Computed values

With r²SCAN, we obtain for the 12 O atoms (those within 4 Å of the defect) at an O vacancy (charge +2; the missing O was bonded to 1 In and 2 Ga; nearest metals Ga at 2.1 Å, Ga at 2.3 Å, In at 2.4 Å, Ga at 3.1 Å and Ga at 3.2 Å) in amorphous In-Ga-O with In:Ga = 1:5 (remark: not checked against measurements; a learned potential made the glass; includes a lasting rearrangement of the glass; without the cell's charged background, about 0.2 eV higher per unit of positive charge) a mean initial-state O 1s binding-energy shift (relative to the same atoms without the defect) of 0.11 eV.